First-principles data

When bis(ethylcyclopentadienyl)ruthenium adsorbed on a full inhibitor layer of butanethiol (bound by BuSH + OH* → C4H9S* + H2O; 3.0 per nm²), less one molecule per cell, on hydroxylated m-ZrO$_{2}$($\bar{1}$11) surface (4.5 bridging OH/nm²) (A = 1.33 nm² per cell) is calculated with r²SCAN+rVV10, the shortest distance from the molecule's H to the surface's Zr is 2.98 angstrom, the height of the precursor Ru atom above the topmost heavy atom of the undisturbed layer is -0.9 angstrom and the net Bader charge on the adsorbed molecule is -0.02 e.